Computed values

MgNiAl3 [P21/m] by r²SCAN → colour CIELAB (L*) 84, colour CIELAB (a*) 1, colour CIELAB (b*) -1, colour CIELAB (C*) 2